Zn2Mg2CdO5 (space group Cm) by SevenNet-0 (machine-learned potential) → K0 114 GPa
Cd3Br2Cl4 (space group P-1) by PET-MAD-S 1.6+D3(BJ) (machine-learned potential) → K0 22 GPa
Al (space group I4/mmm) by PBEsol → K0 82 GPa [measured: Al (Fm-3m): bulk modulus 70 GPa (approximate)]
HgZn2MgSe4 (space group Pmm2) by MACE-MPA-0 (machine-learned potential) → K0 48 GPa
AlScO3 (space group R3c) by PBEsol → K0 191 GPa [measured: AlScO3 (GdFeO3-type perovskite, Pnma): bulk modulus 218 GPa (isothermal, from high-pressure compression)]
ordered AlP0.25As0.75 (space group Pmm2) by PET-OMAD-S (machine-learned potential) → K0 71 GPa
Sn3Ge3SeS2Te3 (space group Cm) by PBEsol → K0 43 GPa
CoNiAl2 (space group P21) by MEAM (force field) → K0 141 GPa
Na2BrF (space group P4/mmm) by revPBE → K0 21 GPa
AlAs by PBE → K0 67 GPa [measured: bulk modulus 74.4 GPa (zincblende)]
Hf2Ge3SiN8 (space group R-3m) by SevenNet-l3i5 (machine-learned potential) → K0 222 GPa
ZrSi2GeO8 (space group P2/m) by MACE-MPA-0 (machine-learned potential) → K0 236 GPa
GaLiSe2 (space group R3m) by PET-OMAD-S+D3(BJ) (machine-learned potential) → K0 40 GPa
Ge2Sb2Se5 (space group P-3m1) by LDA → K0 52 GPa
ordered SnSe0.5S1.5 (space group R-3m) by PBE → K0 36 GPa
Ga2InSb3 (space group Imm2) by PBEsol → K0 48 GPa
body-centered cubic Na by PBEsol → K0 8 GPa [measured: bulk modulus 6.3 GPa (bcc)]
BiAgCs2I5Br (space group I4mm) by PBEsol → K0 23 GPa
Li8SeS3 (space group Pm-3m) by MACE-MPA-0 (machine-learned potential) → K0 36 GPa
ordered In0.75Ga0.25N (space group Pm) by PET-MAD-S 1.6 (machine-learned potential) → K0 149 GPa
Cu2Co3 (space group Immm) by MACE-MPA-0 (machine-learned potential) → K0 168 GPa
Mg2SiGeAs4 (space group I-4) by r2SCAN → K0 63 GPa
NiFe3B4 (space group Pm) by SevenNet-0 (machine-learned potential) → K0 252 GPa
ZnCd4S2Se3 (space group Imm2) by PET-OMAD-S (machine-learned potential) → K0 56 GPa